Simulation summary

GGA-PBEsol run on O10 P2 Ta1 V1 (No. 99) (remark: doubtful: the cell and its end members may not have kept one structure) finished: excess enthalpy over a mechanical mixture of P4/nmm TaPO5 and P4/nmm VPO5 = 18.11 meV atom⁻¹